Crystal	Symmetry	System	Theory	Remark	Smallest-magnitude principal value of the ²⁷Al hyperfine tensor [MHz]	Principal ²⁷Al hyperfine coupling of second-largest magnitude [MHz]	Largest-magnitude principal value of the ²⁷Al hyperfine tensor [MHz]
wurtzite aluminum nitride	-	K-on-Al substitution, charge +1, spin 3/2, about C3v symmetry, nucleus: Al with 4 N at 1.86 to 1.91 Å, 1.91 Å from the atom with the most spin, mean of 3 alike	HSE06	a state with opposed spins is lower; the ground state is unsure; the isotropic part lacks core polarization	-7.08	-7.79	-7.89
α-alumina	R-3c, no. 167	Mn-on-Al substitution, charge -1, spin 5/2, about C3 symmetry, nucleus: Al with 6 O at 1.81 to 1.98 Å, 3.63 Å from the atom with the most spin, mean of 3 alike	HSE06	the isotropic part lacks core polarization	0.61	0.76	1.99